Calculated properties

When the (0 1 0) surface plane of CuGe$_2$As$_3$ (Cc, monoclinic) (5.9 Å film) is calculated with PBEsol+D3(BJ) (remark: doubtful: it includes the strain energy of another functional's geometry), the surface energy γ is 1.10 J m-2.